compound & space group & case & theory & remark & result \\
\hline
Ni3In & Pm-3m & Pd substituting for Ni, 1 in 24 & optPBE-vdW & doubtful: it includes the strain energy of another functional's geometry & substitution energy -0.3 eV \\
MgIn3Sn2 & No. 65 & (010) face, 21.4 Å film & SevenNet-l3i5 (machine-learned potential) & - & specific surface energy 0.3 J/m² \\
AgPSe & No. 62 & (100) face, 18.4 Å film & PBEsol & - & DOS within ~0.2 eV of EF 0.152 states/eV per atom \\
bixbyite Sc2O3 & - & H on the O site (H_O), 1 in 24 & r2SCAN & doubtful: the cell isn't fully relaxed & substitution energy 6.2 eV \\
zinc-blende InAs & No. 216 & Hf on the In site (Hf_In), 1 in 27 & r2SCAN & doubtful & substitution energy 0.2 eV \\
WAl & - & slab cut parallel to the (001) plane, about 12 Å thick ({100} on the underlying cubic axes) & optB86b-vdW & - & DOS within ~0.2 eV of EF 0.212 states/eV per atom \\
ordered Ba0.5Sr0.5Pt4B & No. 191 & neutral Pt vacancy (V_Pt) (13-fold site), 36-atom cell, from the pure elements & r²SCAN+D3(BJ) & doubtful: it includes the strain energy of another functional's geometry & formation energy E_f 2.0 eV \\
Hf6GaBi2 & P-62m & - & PBEsol & - & DOS within ~0.4 eV of EF 0.409 states/eV per atom; G_VRH 54.88 GPa; Young's modulus E in the Hill approximation 142.5 GPa; C11 197.3 GPa; C12 92.03 GPa; C13 84.60 GPa \\
FeCo4Ni & No. 156 & (11-20) face, 3.7 Å film & PBEsol & - & specific surface energy 2.8 J/m² \\
Ca2MgIn6 & No. 164 & (10-10) face, 11.1 Å film & PBEsol & doubtful & DOS within ~0.2 eV of EF 0.403 states/eV per atom \\
Ba2AuSb & - & slab cut parallel to the (110) plane, about 12 Å thick (on the ordered crystal's own axes), with Bi for the outermost Sb & sX-LDA & - & conduction band minimum below the vacuum level 2.8 eV \\
Pd3Au2In2Sn & No. 160 & - & HSE12s & - & DOS within ~0.4 eV of EF 0.297 states/eV per atom \\
ordered WSe0.5Te1.5 & No. 164 & As on the Se site (As_Se), 1 in 8 & HSE06 & doubtful & M_tot per cell 0.500 μB; maximum spin magnetic moment on a single atom 0.101 μB \\
RuRh7Pt4 & P-3m1 & Au substituting for Rh (site 4 of 4), 14.3% Au & HISS & - & DOS within ~0.4 eV of EF 0.823 states/eV per atom \\
ordered W1.5Mo1.5CrN4 & No. 156 & C on the N site (C_N) (site 8 of 8), 4.17% C & r2SCAN & - & DOS within ~0.4 eV of EF 0.457 states/eV per atom \\
Cd3Zn4S7 & No. 8 & neutral Cd vacancy (V_Cd) (site 1 of 3), 28-atom cell, from the pure elements & r2SCAN & - & formation energy E_f 4.3 eV \\
ScZn2 & No. 191 & - & HSE06 & doubtful: it includes the strain energy of another functional's geometry & enthalpy of formation -0.4 eV per atom \\
CuSnO3 & No. 51 & - & TM & - & DOS within ~0.4 eV of EF 0.332 states/eV per atom; spin polarisation near the Fermi level -84.23 %; maximum spin magnetic moment on a single atom 0.632 μB \\
Zr2NiSi2 & No. 12 & Sb on the Si site (Sb_Si) (4-fold site), 1 in 12 & LDA & - & DOS within ~0.4 eV of EF 0.561 states/eV per atom \\
ScBiO3 & No. 2 & - & r2SCAN & - & median photon energy hν for optical transitions 6.709 eV \\
TiNbMoAl5 & P4/mmm & neutral Al-on-Mo antisite, 32-atom cell & r2SCAN & - & mean radial displacement of the defect's first coordination shell (positive outward) -0.023 Å; maximum host-atom displacement 0.065 Å \\
TiCuAl6 & No. 123 & - & r2SCAN & - & a-axis lattice constant 3.897 Å; c 7.968 Å \\
Sr3PdCu & P21/m & (100) surface, 14.1 Å film & LDA & doubtful: it includes the strain energy of another functional's geometry & specific surface energy 0.7 J/m² \\
Pd3Au2Al & Cmmm & - & r2SCAN & - & calculated VBM–CBM gap 0.0 eV \\